Calculated properties

InGaNAs in Pmm2, under -2% of biaxial strain in the (100) plane (on the ordered crystal's own axes); DFT-PBEsol; lattice constant a 3.625 Å; unit-cell parameter b 3.776 Å; lattice parameter c 5.344 Å